DFT results

DFT (PBE) run on Zn3SeTe2 (Cmc21), neutral Zn vacancy (site 1 of 3), 24-atom cell (remark: doubtful) finished: total spin moment m_s of the cell = 0.357 μ_B, largest on-site spin moment = 0.065 μ_B
DFT (PBEsol) run on BSb, two-dimensional (2D) nanosheet finished: EA = 4.25 eV
DFT (PBEsol) run on Ni2CuSn (Ama2, #40), (100) slab, 8.5 Å thick film finished: electronic DOS in a window of about ±0.2 eV centered on the Fermi energy = 0.663 states/eV per atom
DFT (r2SCAN) run on wurtzite CdSe (P63mc, #186), (11-20) slab, 4.3 Å thick film finished: theoretical lowest direct bandgap = 2.544 eV [measured: bulk CdSe (α, P63mc): band gap = 1.74 eV (298 K)]